DFT results

Task: estimate the r2SCAN result for an extra Tl atom in organosilicate glass (SiCOH) with two methyl groups to three Si (charge 0, mean over cells' lowest sites) (remark: this method missed its lab check; the glass is a bond-switching model).
Answer: dNN of Tl 2.94 Å

Q: What does r2SCAN give for an Tl atom inserted into amorphous SiO₂ (charge state +3, averaged over the lowest-energy site in each cell) (remark: this method missed its lab check; a learned potential made the glass)?
A: The dNN of Tl is 2.04 Å.

Q: What does r2SCAN give for an interstitial Tl atom in organosilicate glass (SiCOH) with 25% CH₂ bridges (charge state +1, averaged over the lowest-energy site in each cell) (remark: this method missed its lab check; the glass is a bond-switching model)?
A: The dNN of Tl is 2.69 Å.